DFT results

Q: What does PBE0-D3(BJ)//ωB97X-D3(BJ) give for the gas-phase dissociative electron attachment e⁻ + CMe4 → tBu⁻ + CH3 (parent molecule: neopentane) (remark: not checked against measurements)?
A: The thermochemical threshold Eth(0 K) is 3.71 eV.

Q: What does r²SCAN give for an interstitial B atom in m-HfO2 (overall spin moment 0 μB when the defect charge is +3, 1 μB when it is +2, metastable arrangement when it is +2) (remark: one charge is never the lowest (negative U); such energies were too low in their lab check)?
A: The vertical photoionization energy for electron emission from charge state +2 is 1.43 eV.

Task: estimate the optB88-vdW//rev-vdW-DF2 result for the reaction HCOOH* → COOH* + H* on Ru(0001) precovered with 11.8 O per nm² (1.02 nm² cell) (remark: the same calculation in rev-vdW-DF2 missed its lab check on clean surfaces' barriers).
Answer: intrinsic activation energy of the surface step, from the adsorbed reactant 1.24 eV, Ea of the reverse step, with the products adsorbed apart as the reference 0.76 eV, ETS relative to the gas-phase reactant 0.54 eV and transition-state energy relative to that on the clean surface, both referenced to the gas phase 1.06 eV

Q: What does r²SCAN give for an O atom (of a hydroxyl; neighbours Zn at 1.98 Å (which has 4 O), In at 2.16 Å (5 O); H at 0.983 Å; 0.98 Å from the defect) at interstitial H (charge -1; as a hydroxyl; nearest metals In at 2.5 Å, Zn at 2.5 Å, In at 2.9 Å, Zn at 3.0 Å and In at 3.2 Å) in amorphous mixed oxide of indium, gallium and zinc in the atomic proportions 2:2:1 (remark: such values missed their lab check; a learned potential made the glass; metals trap two of the electrons, and in HSE06 such forms are almost never as stable as charge +1; includes a lasting rearrangement of the glass)?
A: The ¹⁷O C_Q is 5.42 MHz and the EFG asymmetry parameter η is 0.72.

Q: What does r²SCAN give for a Mg-for-Sr substitution in cubic SrTiO3?
A: The nearest-neighbour distance dNN of Mg (neighbour: O), charge +2 is 2.16 Å and the Mg off-site displacement, q = +2 is 0.53 Å.

Q: What does HSE06 give for an interstitial Pd atom in β-Ga2O3 (remark: a lower state may be missing; this method missed its lab check on levels)?
A: The ZPL of the conduction-band-to-defect transition (initial charge state +2) is 2.14 eV, the lattice relaxation energy for electron capture by the +2 charge state is 2.05 eV, the average phonon energy ⟨ħω⟩ for electron trapping at a defect of charge +2 is 43 meV, the lower bound on the Huang–Rhys factor S for electron capture in charge state +2 is 47.5 and the classical activation energy for non-radiative electron capture by a centre of charge +2 is 0.00 eV.

Q: What does HSE06 give for tetragonal (P42/nmc) Hf0.5Zr0.5O2 with Ca on 6.25% of the cation sites and compensating vacancies on 3.12% of the O sites (stress-free, one quasi-random Hf15Zr15Ca2O62 cell) (remark: not checked against measurements; the tetragonal cell is distorted, and is tetragonal only on average)?
A: The pseudocubic lattice parameter, shortest axis is 5.102 Å, the intermediate-length cell edge in the pseudocubic setting is 5.109 Å and the longest pseudocubic lattice constant is 5.159 Å.

Q: What does HSE06 on r2SCAN geometries give for an O atom (bonded to 4 In; 3.67 Å from the defect) at interstitial H (charge +1; as a hydroxyl; nearest metals Zn at 2.6 Å, Zn at 2.6 Å, In at 2.6 Å, Zn at 2.8 Å and Zn at 2.8 Å) in amorphous mixed oxide of indium, gallium and zinc in the atomic proportions 5:1:6 (remark: such values missed their lab check; a learned potential made the glass; includes a lasting rearrangement of the glass)?
A: The ¹⁷O C_Q is -2.46 MHz.

Q: What does RPBE//r2SCAN+rVV10 give for the reaction Sn* + 4 F* + Hhfac(g) → Sn vacancy + SnF3(hfac)(g) + HF(g) at a top Sn atom (originally bonded to 6 F) on SnF4(001) (surface area of 1.65 nm² per cell) (remark: r2SCAN+rVV10 missed its lab check on which materials etch)?
A: The ΔE_rxn per atom removed (overall reaction) is 1.60 eV.

Q: What does r2SCAN with HSE06 band edges give for a Fe-for-Si substitution in sinoite (Si2ON2) (remark: a further charge may be stable; this method missed its lab check)?
A: The most positive stable charge is 1 e and the lowest stable net charge is -2 e.

Task: estimate the ωB97X-D3(BJ) result for gaseous Mg(NMe2)2 (name: bis(dimethylamido)magnesium).
Answer: center–ligand internuclear distance R(Mg–N) 1.895 Å and N–Mg–N interatomic angle 180 degrees

Task: estimate the PBEsol ΔSCF on r2SCAN+rVV10 geometries result for a Si atom (in ClSi; bonded to Cl, and to 3 Cu of the surface) of reacted SiCl2 (split into ClSi (on Cu) and Cl (on Cu)) on bare Cu(111) surface (adsorbed at a surface density of 1.14 × 10¹⁴ per cm²) (remark: its lab check passed, but had no case like this; other products may be lower).
Answer: Si 2p3/2 core-level binding energy relative to EF (calibrated against one experimental peak) 99.84 eV